zinc-blende gallium antimonide (space group F-43m), +2% biaxial strain in the (001) plane
functional: DFT (PBE)
elastic strain energy: 5.482 meV per atom
mean in-plane stress σ_∥ (positive = tensile): 1.430 GPa